First-principles data

Task: estimate the r2SCAN result for Ti$_2$Mn$_{12}$P$_7$ (P$\bar{6}$).
Answer: volume scaling exponent of the magnetic moment 1.86 and bulk modulus (K) 121 GPa

Q: What does r2SCAN give for FeCoSn$_4$ (I422)?
A: The volume scaling exponent of the magnetic moment is 1.64 and the bulk modulus (K) is 81.4 GPa.

Q: What does r2SCAN give for Mn$_3$Co$_4$Sb (I4/mmm)?
A: The volume scaling exponent of the magnetic moment is 0.26 and the bulk modulus (K) is 191 GPa.

Q: What does r2SCAN give for Ni6ZnSb (P-6m2)?
A: The volume scaling exponent of the magnetic moment is 4.52 and the bulk modulus (K) is 186 GPa.

Task: estimate the r2SCAN result for Sc$_5$Zn$_4$In (P4/mmm).
Answer: volume scaling exponent of the magnetic moment 0.71 and bulk modulus (K) 80.2 GPa

Q: What does r2SCAN give for ScTi$_3$Co$_4$ (P4/mmm)?
A: The volume scaling exponent of the magnetic moment is 1.78 and the bulk modulus (K) is 145 GPa.

Task: estimate the r2SCAN result for La$_9$YMg$_2$ (P4/mmm).
Answer: volume scaling exponent of the magnetic moment 4.35 and bulk modulus (K) 27.0 GPa

Task: estimate the r2SCAN result for NiPt$_3$ (P4/mmm).
Answer: volume scaling exponent of the magnetic moment 0.61 and bulk modulus (K) 252 GPa

Q: What does r2SCAN give for ZrNiRu2B (P4/mmm)?
A: The volume scaling exponent of the magnetic moment is 1.20 and the bulk modulus (K) is 232 GPa.

Q: What does r2SCAN give for Ta2Ni9Sn (P4/mmm)?
A: The volume scaling exponent of the magnetic moment is 3.12 and the bulk modulus (K) is 213 GPa.

Q: What does r2SCAN give for TaNiRuPt (Pmmm)?
A: The volume scaling exponent of the magnetic moment is 2.50 and the bulk modulus (K) is 273 GPa.

Q: What does r2SCAN give for Ba$_4$Pd$_3$NbO$_{12}$ (R$\bar{3}$m)?
A: The volume scaling exponent of the magnetic moment is 0.20 and the bulk modulus (K) is 122 GPa.

Q: What does r2SCAN give for ScMnRhPt (F$\bar{4}$3m)?
A: The volume scaling exponent of the magnetic moment is 0.45 and the bulk modulus (K) is 160 GPa.

Q: What does r2SCAN give for EuGe2 (Cmmm)?
A: The volume scaling exponent of the magnetic moment is 0.05 and the bulk modulus (K) is 47.6 GPa.

Task: estimate the r2SCAN result for Sc$_8$Ni$_2$Zn (C2/m).
Answer: volume scaling exponent of the magnetic moment 0.92 and bulk modulus (K) 65.3 GPa

Task: estimate the r2SCAN result for La2MnRh3Ge4 (P-4m2).
Answer: volume scaling exponent of the magnetic moment 0.56 and bulk modulus (K) 115 GPa

Task: estimate the r2SCAN result for ScNi$_7$ (Fm$\bar{3}$m).
Answer: volume scaling exponent of the magnetic moment 1.69 and bulk modulus (K) 180 GPa

Q: What does r2SCAN give for Ta$_2$Co$_3$Ni$_2$ (C2/m)?
A: The volume scaling exponent of the magnetic moment is 3.53 and the bulk modulus (K) is 181 GPa.

Q: What does r2SCAN give for MnFeSi$_2$ (P2$_1$)?
A: The volume scaling exponent of the magnetic moment is 1.50 and the bulk modulus (K) is 191 GPa.

Task: estimate the r2SCAN result for TiCoPt6 (P4/mmm).
Answer: volume scaling exponent of the magnetic moment 0.52 and bulk modulus (K) 250 GPa

Q: What does r2SCAN give for NiPt (P$\bar{1}$)?
A: The volume scaling exponent of the magnetic moment is 0.79 and the bulk modulus (K) is 219 GPa.

Q: What does r2SCAN give for YFe4Al8 (I4/mmm)?
A: The volume scaling exponent of the magnetic moment is 1.56 and the bulk modulus (K) is 117 GPa.

Q: What does r2SCAN give for Sc3C2 (R-3c)?
A: The volume scaling exponent of the magnetic moment is 2.56 and the bulk modulus (K) is 131 GPa.

Task: estimate the r2SCAN result for Sc$_4$CoCu$_2$ (Cmmm).
Answer: volume scaling exponent of the magnetic moment 1.86 and bulk modulus (K) 80.4 GPa

Q: What does r2SCAN give for Mn$_2$Pd$_6$Sb (C2/m)?
A: The volume scaling exponent of the magnetic moment is 0.28 and the bulk modulus (K) is 144 GPa.

Task: estimate the r2SCAN result for CeIn$_2$ (Imma).
Answer: volume scaling exponent of the magnetic moment 0.37 and bulk modulus (K) 56.2 GPa

Task: estimate the r2SCAN result for SrMnIrP$_2$ (I$\bar{4}$m2).
Answer: volume scaling exponent of the magnetic moment 1.00 and bulk modulus (K) 74.8 GPa

Task: estimate the r2SCAN result for Zr2Co2Ir (Immm).
Answer: volume scaling exponent of the magnetic moment 8.01 and bulk modulus (K) 179 GPa

Q: What does r2SCAN give for TiCo$_2$Zn (Fm$\bar{3}$m)?
A: The volume scaling exponent of the magnetic moment is 3.48 and the bulk modulus (K) is 144 GPa.

Task: estimate the r2SCAN result for ScTiCo$_2$ (Fm$\bar{3}$m).
Answer: volume scaling exponent of the magnetic moment 1.86 and bulk modulus (K) 129 GPa

Q: What does r2SCAN give for RhPtCu$_2$ (C2/m)?
A: The volume scaling exponent of the magnetic moment is 17.1 and the bulk modulus (K) is 214 GPa.

Q: What does r2SCAN give for La5MnPb3 (Pbcm)?
A: The volume scaling exponent of the magnetic moment is 0.25 and the bulk modulus (K) is 47.6 GPa.